First-principles data

crystal & symmetry & system & theory & remark & formation energy [eV] \\
\hline
orthorhombic Ge$_{8}$Si$_{3}$Sn & Pmm2 & neutral point defect V$_{\mathrm{Ge}}$ (site 6 of 8), pure-element reservoirs, 24-atom supercell & GGA-PBEsol & - & 1.59 \\
rhombohedral ordered InP$_{0.25}$Sb$_{0.75}$ & R3m & neutral point defect V$_{\mathrm{Sb}}$ (site 2 of 3), pure-element reservoirs, 32-atom supercell & GGA-PBEsol & - & 2.01 \\
monoclinic Ca$_{3}$Ga$_{4}$Mg$_{2}$ & C2/m & neutral point defect H$_{\mathrm{i}}$, pure-element reservoirs, 27-atom supercell & N12 & doubtful: it includes the strain energy of another functional's geometry & -0.09 \\
orthorhombic Pd$_{4}$Sb$_{4}$Sr$_{3}$ & Immm & neutral point defect Sr$_{\mathrm{i}}$, pure-element reservoirs, 33-atom supercell & GGA-PBEsol & - & 1.06 \\
ZrPd3 & I4/mmm & neutral Pd-on-Zr antisite, 32-atom cell, Zr-rich & r²SCAN & - & 3.65 \\
trigonal BiO$_{6}$Ru$_{2}$ & P$\bar{3}$1m & neutral point defect V$_{\mathrm{Ru}}$, pure-element reservoirs, 27-atom supercell & AM05 & doubtful: it includes the strain energy of another functional's geometry & 3.29 \\
tetragonal CsCu$_{4}$Se$_{3}$ & P4/mmm & neutral point defect V$_{\mathrm{Se}}$ (4-fold site), pure-element reservoirs, 32-atom supercell & GGA-PBEsol & - & 2.47 \\
tetragonal BaCu$_{2}$GaS$_{4}$ & I$\bar{4}$2m & neutral point defect C$_{\mathrm{i}}$, pure-element reservoirs, 32-atom supercell & GGA-PBEsol & - & 2.83 \\
rhombohedral S$_{6}$Se$_{2}$Sn$_{3}$Ti & R$\bar{3}$m & neutral point defect V$_{\mathrm{S}}$, pure-element reservoirs, 24-atom supercell & r²SCAN & - & 1.28 \\
trigonal AgCuIrMg$_{3}$Y$_{3}$ & P3 & neutral point defect V$_{\mathrm{Mg}}$, pure-element reservoirs, 27-atom supercell & GGA-PBEsol & - & 1.52 \\
cubic Mn$_{4}$MoTi & F$\bar{4}$3m & neutral point defect Mn$_{\mathrm{Ti}}$, pure-element reservoirs, 24-atom supercell & GGA-PBEsol & - & 0.85 \\
Mo3ReS6Se2 & Pmm2, orthorhombic & neutral molybdenum monovacancy (V(Mo)) (next to 2 S and 4 Se), 24-atom cell, from the pure elements & rev-vdW-DF2 & - & 5.23 \\